{"compound": "α-sodium metathioantimonite", "system": "Sb-on-S antisite, in the growth environment that most promotes this defect", "method": "r²SCAN with HSE06 band edges", "defect formation energy with E_F halfway between the VBM and CBM [eV]": 1.40}
{"compound": "Al2SiTe", "space_group": "I-42d", "system": "Te-on-Al antisite, in the growth environment that most promotes this defect", "method": "r²SCAN+rVV10 with HSE06 band edges", "defect formation energy with E_F halfway between the VBM and CBM [eV]": 2.41}
{"compound": "C18H12CuKN2O2(010) surface", "space_group": "P-1", "system": "terminated by H over H (out of CH), a half layer of H, C, a half layer of C, C (out of C2H), a half layer of C, a half layer of C, H, CH (out of C2H), a half layer of C, H, N, a half layer of H, C (out of CH), H, 2 C, C and H", "method": "r²SCAN+rVV10", "surface energy σ [J/m²]": 0.17}
{"compound": "ZB indium(III) phosphide", "system": "S–N defect pair (S_{P}–N_{P})", "method": "r2SCAN", "lowest energy found at a separation of 5.91 Å relative to the nearest-neighbor pair (charge state +1) [eV]": -0.01}
{"compound": "MgCdTe2", "space_group": "R3m", "system": "Te vacancy, site 3a at 0 0 0.88, in the growth that favours it most", "method": "r²SCAN+rVV10 with HSE06 band edges", "defect formation energy with E_F halfway between the VBM and CBM [eV]": 2.13}
{"compound": "4H-carborundum", "system": "O–Sc defect pair (O_{i}–Sc_{Si})", "method": "r2SCAN", "metastable (−2/−3) CTL above the VBM [eV]": 1.62}
{"compound": "AuPdLaGe2(001) surface", "space_group": "P4/nmm", "system": "terminated by a half layer of Au over Ge", "method": "r2SCAN", "vertical relaxation of surface gold (negative towards the centre of the slab) [Å]": -0.52}
{"compound": "Ag2La(011) surface", "space_group": "Imma", "system": "terminated by LaAg over Ag", "method": "r2SCAN", "E_vac − E_F [eV]": 2.98}